Crystal, Symmetry, System, Method, Remark, Substitution energy [eV]
Ti6Ga2C, P4/mmm, "W substituting for Ti (12-fold site), 1 in 24", HSE06 hybrid DFT, doubtful: it includes the strain energy of another functional's geometry, 0.44
B2 rhodium aluminide, -, "lithium atom occupying an aluminum lattice site (Li_{Al}), 1 in every 16 substituted", WC, doubtful: it includes the strain energy of another functional's geometry, 0.58
BaCa3Al8, P3m1, "Ti substituting for Ca (next to 12 Al, 3 Ba and 1 Ca), 1 in 9", vdW-DF-cx, doubtful: it includes the strain energy of another functional's geometry, 1.47
trirutile zinc tantalate, -, "carbon atom occupying an oxygen lattice site (C_{O}) (site 1 of 2), 1 in every 24 substituted", MACE-MPA-0+D3(BJ) (machine-learned potential), -, 7.14
Ge4Rh5Sr2, "Fmmm, #69", "tin atom occupying a germanium lattice site (Sn_{Ge}), 1 in every 12 substituted", GGA-PBEsol, -, 0.30
Rh4SbZn3, "I4/mmm, #139", "silicon atom occupying an antimony lattice site (Si_{Sb}), 1 in every 4 substituted", MS1, doubtful: it includes the strain energy of another functional's geometry, -0.84
CaCu2O3, "Pmmn, #59", "antimony atom occupying a calcium lattice site (Sb_{Ca}), 1 in every 8 substituted", HSE06 hybrid DFT, "doubtful: the cells may differ in a second way, such as a distortion that only some of them made, so their differences needn't come from the stated change", 3.47
GeH2K3NO3, "P-1, #2", "silicon atom occupying a germanium lattice site (Si_{Ge}), 1 in every 4 substituted", GGA-PBEsol, -, -3.20
WAl5, P6322, "Hg substituting for Al (site 1 of 3), 1 in 30", vdW-DF2, doubtful: it includes the strain energy of another functional's geometry, 1.84
S4Se2Sn2Ta, "P-3m1, #164", "aluminum atom occupying a tin lattice site (Al_{Sn}), 1 in every 8 substituted", PET-OMAD-S (machine-learned potential), doubtful: it includes the strain energy of another functional's geometry, -1.01
Au2Mg3Sc2Zn, "P-4m2, #115", "gallium atom occupying a zinc lattice site (Ga_{Zn}), 1 in every 4 substituted", MS-B86bl, doubtful: it includes the strain energy of another functional's geometry, -0.40
Nb13Ti3, "Amm2, #38", "tantalum atom occupying a niobium lattice site (Ta_{Nb}) (site 3 of 7), 1 in every 26 substituted", OFR2, doubtful: it includes the strain energy of another functional's geometry, 0.02
VMoMn4, F-43m, "Ti substituting for Mn, 1 in 16", DFT-LDA, doubtful: it includes the strain energy of another functional's geometry, 0.49
CsHgRbTe, "F-43m, #216", "antimony atom occupying a tellurium lattice site (Sb_{Te}), 1 in every 8 substituted", PET-OMat-S (machine-learned potential), -, 2.09
As2Mg, "I4122, #98", "lithium atom occupying a magnesium lattice site (Li_{Mg}), 1 in every 16 substituted", MACE-MPA-0 (machine-learned potential), -, -0.12
Ba2GaGePt6, "R-3m, #166", "rubidium atom occupying a barium lattice site (Rb_{Ba}), 1 in every 6 substituted", BEEF-vdW, -, 1.95
Y3SbO7, Cmcm, "Hf substituting for Y (8-fold site), 1 in 12", GGA-PBEsol, doubtful: two programs disagree under PBEsol, 2.09
CoGe2Ni5, "Pbam, #55", "silicon atom occupying a germanium lattice site (Si_{Ge}), 1 in every 8 substituted", DFT-LDA, doubtful: it includes the strain energy of another functional's geometry, -0.99
BaCaCdSb2, "Cmc21, #36", "mercury atom occupying a cadmium lattice site (Hg_{Cd}), 1 in every 6 substituted", optB88-vdW, doubtful: it includes the strain energy of another functional's geometry, 0.14
AgCl4Cu2, "P-42m, #111", "zinc atom occupying a copper lattice site (Zn_{Cu}), 1 in every 8 substituted", PET-OMat-S (machine-learned potential), -, -1.77
AlAs3In3P, "Pm, #6", "cadmium atom occupying an aluminum lattice site (Cd_{Al}), 1 in every 4 substituted", PET-OMat-S (machine-learned potential), -, 0.91
AsGa4In3P6, "Imm2, #44", "sulfur atom occupying a phosphorus lattice site (S_{P}) (site 3 of 6), 1 in every 12 substituted", r²SCAN+rVV10, -, 0.46
D019 Ti3In, P63/mmc, "W substituting for Ti, 1 in 18", GGA-PBEsol, -, 0.56
Fe3MnSi4, "R3, #146", "gallium atom occupying a silicon lattice site (Ga_{Si}) (next to 6 Fe, 1 Mn and 6 Si), 1 in every 16 substituted", PET-OMat-S (machine-learned potential), -, 1.18